compound & symmetry & system & functional & remark & result \\
\hline
amorphous form of HfF$_{4}$ & - & reaction Hf(NMe2)3* + F* + Ga(NMe2)3(g) → Hf(NMe2)4* + GaF(NMe2)2(g) at a top Hf atom (originally bonded to 6 F), 1.39 nm^2 surface supercell & HSE06-D3(BJ)//r2SCAN+rVV10 & not checked against measurements; a state may be metastable; one site of one small amorphous model & reaction energy of the ligand's uptake 1.03 eV \\
Rh at the Σ3 (112)[1$\bar{1}$0] symmetric tilt grain boundary of bcc Mo & - & Mo substitutional site, 1.4 Å off the boundary plane, 1 solute/0.73 nm² & r²SCAN & this method missed its lab check & solute segregation energy, referenced to a substitutional site in bulk Mo (negative values favour segregation) -0.55 eV \\
bare InP(110) facet & - & reaction H2O → OH* + H* (dissociative adsorption), periodic surface cell, 1.47 nm² & ωB97M-V//r2SCAN+rVV10 & not checked against measurements & adsorption energy before reaction (negative if bound) -0.94 eV; reaction energy ΔE, separated reactants → product 0.46 eV; product energy referenced to the separated reactants, at the energetically preferred site found -0.46 eV \\
metathesis reaction CuI + TiCl$_{4}$ → CuCl + TiCl$_{3}$I in the gas phase & - & - & ωB97M-V//ωB97X-D3(BJ) & not checked against measurements & molar reaction enthalpy Δ$_{r}$H at T = 298 K 55.6 kJ mol⁻¹; reaction Gibbs free energy (T = 100 °C, p = 1 bar) 52.0 kJ mol⁻¹; reaction Gibbs free energy (T = 200 °C, p = 1 bar) 51.3 kJ mol⁻¹; reaction Gibbs free energy (T = 300 °C, p = 1 bar) 50.7 kJ mol⁻¹; reaction Gibbs free energy (T = 400 °C, p = 1 bar) 50.2 kJ mol⁻¹ \\
2H-WS$_{2}$ & - & C$_\text{S}$, net spin moment: 1 μB for charge -1, 0 μB for charge -2 & HSE & an unsure charge correction; such values missed their lab check & reorganisation energy λ for q = -1, starting at the q = -2 equilibrium geometry 0.11 eV; S$_{HR}$ in charge state -1, from the geometry of charge state -2 5.3; ħΩ (charge -1, -1/-2 configuration coordinate) 21 meV; reorganisation energy λ for q = -2, starting at the q = -1 equilibrium geometry 0.13 eV; S$_{HR}$ in charge state -2, from the geometry of charge state -1 5.6; ħΩ (charge -2, -1/-2 configuration coordinate) 23 meV \\
rutile SnO$_{2}$ & P4$_{2}$/mnm, No. 136 & Co$_\text{Sn}$, uncharged, spin magnetic moment 1 μ$_{B}$ & r²SCAN & - & Co off-centering distance d$_{off}$ 0.00 angstrom \\
AlN(10$\bar{1}$0) terminated by Al–NH$_{2}$ and N–H groups (one per surface Al and N, respectively) & - & reaction N-AlCl2* + NH2 → N-AlCl(NH2)* + Cl (ligand's substitution by a radical; following N-H* + AlCl3 → N-AlCl2* + HCl; the grafted Al is bonded to one N and two NH2 of the surface), slab area 0.93 nm² per cell & r2SCAN+rVV10 & charges from the smooth valence density & QTAIM charge on the reacting Al atom at the transition state 2.44 e; QTAIM charge on the reacting Cl atom at the transition state -0.73 e; QTAIM charge on the reacting N atom at the transition state -0.91 e \\
polar orthorhombic HfO$_{2}$ & Pca2$_{1}$, No. 29 & Ti$_\text{Hf}$, charge -2, spin 1, about C1 symmetry, nucleus: Ti with 7 O at 2.15 to 2.40 Å, part of the defect and with the most spin & PBEsol on HSE06 geometries & the electron may be partly the host's own & local spin population from Voronoi analysis 1.449 electrons \\
rearranged form of amorphous Al2O3 with F, then modified (O replaced by 2 F: 5.4 per nm²) & - & recoil ejection of AlF from the surface, one trajectory at a recoil energy of 13.33 eV, collective outward-normal kick to AlF including bridging ligands, 1 Al-O, 3 Al-F and 1 F-Al surface bonds, Al 2.14 Å below the highest atom, 1.11 nm² cell, 0 K, departing species defined as the kicked atoms and any ligands hanging on them, excluding any that split off & r2SCAN molecular dynamics & a learned potential made the glass & rise of the departing fragment at 7.3 fs 0.53 angstrom; rise of the departing fragment at 14.97 fs 1.02 angstrom; rise of the departing fragment at 24.33 fs 1.54 angstrom; rise of the departing fragment at 35.51 fs 2.04 angstrom; rise of the departing fragment at 50.03 fs 2.51 angstrom; rise of the departing fragment at 70.38 fs 3.03 angstrom \\
amorphous InGaZnO_x (In/Ga/Zn molar ratio 2/3/1) & - & Zn atom (neighbours O at 2.05, 2.10, 2.12 and 2.14 Å; H at 1.74 Å; nearest metal Ga at 2.87 Å; 1.74 Å from the defect) at interstitial H (charge -1; as H on metal; nearest metals Zn at 1.7 Å, Zn at 2.0 Å, In at 2.4 Å, In at 2.8 Å and Ga at 3.6 Å) & r²SCAN & not checked against measurements; a learned potential made the glass; usually not the lowest form at this charge; includes a lasting rearrangement of the glass; without the cell's charged background, about 0.2 eV higher per unit of positive charge; with the core hole its sign may differ & Zn 1s binding energy shift without final-state effects, relative to the Zn average in the defect-free film 0.02 eV; ΔE$_{B}$(Zn 1s, initial state) with respect to the same site in the defect-free cell 0.37 eV \\
HF-induced splitting of In(OH)$_{2}$(H$_{2}$O)-AsH$_{2}$ (InAs model cluster) at its In–As bond under aqueous conditions & - & 1 further explicit water, [etchant] = 1 M, path with the metal binding the incoming group first & ωB97M-V/SMD//B3LYP-D4 & this method missed its lab check; the metal has fewer neighbors than in many solids, so may react far more easily than its film; the metal may hold too few waters; ωB97M-V's barriers on metals are below measured ones & maximum Gibbs energy rise from the reactants or any minimum to a later transition state at 25 °C 103.6 kJ mol⁻¹; log10 of the per-bond transition state theory rate in s⁻¹ at 25 °C in 1 M etchant -5.4 \\
amorphous In-Ga-O with In:Ga = 1:1 & - & O atom (bonded to 3 Ga; 3.03 Å from the defect) at an O vacancy (charge 0; the missing O was bonded to 3 Ga; nearest metals Ga at 1.5 Å, Ga at 1.6 Å, Ga at 2.4 Å, In at 3.4 Å and Ga at 3.4 Å) & r²SCAN & such values missed their lab check; a learned potential made the glass & ¹⁷O NMR quadrupolar coupling parameter C_Q 5.23 MHz; EFG asymmetry parameter η 0.60 \\
amorphous In-Ga-Zn oxide (In:Ga:Zn = 5:1:3) & - & O atom (bonded to 1 In, 1 Ga and 1 Zn; to 2 In, 1 Ga and 1 Zn without the defect; 2.83 Å from the defect) at interstitial H (charge -1; as a hydroxyl; nearest metals Zn at 2.3 Å, In at 2.6 Å, Ga at 2.8 Å, In at 2.9 Å and Zn at 3.0 Å) & r²SCAN & such values missed their lab check; a learned potential made the glass; it may ionize in a larger cell; metals trap two of the electrons, and in HSE06 such forms are almost never as stable as charge +1 & ¹⁷O NMR quadrupolar coupling parameter C_Q 5.25 MHz; EFG asymmetry parameter η 0.07 \\
amorphous InGaZnO_x (In/Ga/Zn molar ratio 3/2/1) & - & Zn atom (neighbours O at 1.94, 1.99, 2.08 and 2.17 Å; H at 1.85 Å; nearest metal In at 3.08 Å; 1.85 Å from the defect) at interstitial H (charge -1; as H on metal; nearest metals Zn at 1.8 Å, In at 1.9 Å, Ga at 2.6 Å, Ga at 3.0 Å and In at 3.0 Å) & r²SCAN & not checked against measurements; a learned potential made the glass; usually not the lowest form at this charge; without the cell's charged background, about 0.2 eV higher per unit of positive charge; with the core hole its sign may differ & Zn 1s binding energy shift without final-state effects, relative to the Zn average in the defect-free film 0.05 eV; ΔE$_{B}$(Zn 1s, initial state) with respect to the same site in the defect-free cell -0.12 eV \\
V$_{2}$N & P$\bar{3}$1m, No. 162 & Na$_\text{V}$, chemical potentials bounded by the elemental phases or spontaneous vacancy formation, competing compounds not considered & optB86b-vdW on r2SCAN geometries & not checked against measurements & defect formation energy of dissolved Na, V-rich chemical potentials, bulk Na reference 3.48 eV; defect formation energy of dissolved Na, N-rich chemical potentials, bulk Na reference 1.83 eV \\
ZrN & Fm$\bar{3}$m, No. 225 & stretched along [210], otherwise unconstrained & r²SCAN & - & minimum eigenvalue of the acoustic tensor at 12.5% tensile strain 49.5 GPa \\